formula; case; method; remark; result
interstitial O in amorphous In-Ga oxide (In:Ga = 2:1); at a site where it rests at charge 0 as a peroxide ion, with O bonded to In at 2.26 Å, In at 2.35 Å, and O bonded to Ga at 1.93 Å, In at 2.21 Å, In at 2.40 Å, Fermi level at the conduction band minimum, against ½O2; HSE06 (relaxed in HSE06); "a learned potential made the glass; not checked against measurements, and a related check on crystals missed; one site in one model; includes a lasting rearrangement of the glass"; formation energy in charge state -2 -1.20 eV
interstitial carbon near the 4H-SiC(11-20)/SiO2 interface; 0.9 Å into the 4H-SiC from interface 1, bonded to 1 C + 2 Si at charge +2, bonded to 1 C + 3 Si at charge -2, Fermi level at the VBM of 4H-SiC, against graphite; HISS; "one site in one model; the defect moves or rebonds away from this site; not checked against measurements"; "defect formation energy in charge state +2 1.77 eV; defect formation energy in charge state +1 1.81 eV"
N_O in amorphous In-Ga-Zn-O (In:Ga:Zn = 2:3:1); relative to half a molecule each of N2 and O2, electron chemical potential at the CBM, O site with original nearest neighbours Ga at 1.87, 2.04 Å and In at 2.26, 2.41 Å; HSE; "a learned potential made the glass; not checked against measurements, and a related check on crystals missed; one site in one model; may include the glass's own relaxation"; "formation energy in charge state +1 6.02 eV; formation energy in charge state -1 3.52 eV"
CF3C(O)2CC(CF3)O on the (211) surface of rhodium; -; r2SCAN+rVV10//rev-vdW-DF2; "the same calculation in rev-vdW-DF2 missed its lab check; the slab's lower magnetic state isn't used"; formation energy referenced to gas-phase H2O, CH4, HF and H2 9.84 eV
F_O in amorphous In-Ga-Zn-O (In:Ga:Zn = 1:3:6); site-averaged, Fermi level at the conduction band minimum (n-type limit), ½F2 and ½O2 references; HSE; "a learned potential made the glass; not checked against measurements; some of its traps are shallow in r2SCAN, and may ionise in a larger cell"; formation energy in charge state -1 0.48 eV
chain-C6 adsorbed on Si-terminated Mo3Si(110); chain-C6: a chain of bare carbon atoms; RPBE//rev-vdW-DF2; the same calculation in rev-vdW-DF2 missed its lab check; E_f (vs. CH4(g), H2(g)) 12.36 eV
molecule of N2 occupying an interstice in an amorphous oxide of In and Zn in the atomic ratio 5:1; site beside a cavity, molecular N2 when q = 0, metal-bonded through only one N, N–In bond length 2.53 Å, n-type limit with E_F at the CBM, vs. N2 gas; HSE; "a learned potential made the glass; not checked against measurements; without dispersion; one site in one model"; formation energy in charge state 0 1.24 eV
Ta(CO)3 on Al-terminated Al3Ta(110); -; optB88-vdW//rev-vdW-DF2; the same calculation in rev-vdW-DF2 missed its lab check; formation energy referenced to solid Ta and gas-phase CH4, H2O and H2 4.16 eV
Al(CH3CH(CH2)CH3)3F surface species on the (Al,Ir)-terminated IrAl(110) facet; -; rev-vdW-DF2; "this method missed its lab check; a bond is so stretched that an adsorbate may be little more than its pieces"; formation energy referenced to solid Al and gas-phase CH4, HF and H2 4.67 eV
SiH3SiH2 on the Si/Ti-terminated C54 TiSi2(131) surface (a < b < c setting); -; RPBE//rev-vdW-DF2; "the same calculation in rev-vdW-DF2 missed its lab check; an adsorbate has partly split"; E_f (vs. SiH4(g), H2(g)) -0.94 eV
CH3CHCHCH2 on the (211) surface of iridium; -; rev-vdW-DF2; this method missed its lab check; E_f (vs. CH4(g), H2(g)) 1.26 eV
O-site N in amorphous In-Ga mixed oxide ([In]:[Ga] = 3:1); in place of an O atom that had three In neighbors at 2.14, 2.19 and 2.28 Å, Fermi level at the bottom of the conduction band, with 1/2 N2 and 1/2 O2 as references; HSE06 (relaxed in HSE06); "a learned potential made the glass; not checked against measurements, and a related check on crystals missed; one site in one model"; "formation energy in charge state +1 4.74 eV; formation energy in charge state 0 4.70 eV; formation energy in charge state -1 4.16 eV"
interstitial O in amorphous Ga-Zn oxide (Ga:Zn = 5:1); at a site where it rests at charge 0 as a peroxide ion, with O bonded to Ga at 1.90 Å, Ga at 2.23 Å, Zn at 2.36 Å, and O bonded to Ga at 1.96 Å, Ga at 2.08 Å, Fermi level at the conduction band minimum, against ½O2; r²SCAN; "a learned potential made the glass; not checked against measurements, and a related check on crystals missed; one site in one model"; "formation energy in charge state 0 1.08 eV; formation energy in charge state -2 -2.08 eV"
CH3C(C)C(CC)CHCHCC adsorbed on Ru(0001); -; rev-vdW-DF2; this method missed its lab check; E_f (vs. CH4(g), H2(g)) 10.33 eV
c-CH2CH2CH2CH2CH2CH on TiN(100) with mixed N/Ti termination; -; RPBE//rev-vdW-DF2; the same calculation in rev-vdW-DF2 missed its lab check; E_f (vs. CH4(g), H2(g)) 5.94 eV
W(CH2)(CH3)/t-WSi2(112) (Si-terminated); -; optB88-vdW//rev-vdW-DF2; the same calculation in rev-vdW-DF2 missed its lab check; ΔE_f (vs. W(s), CH4(g), H2(g)) 1.36 eV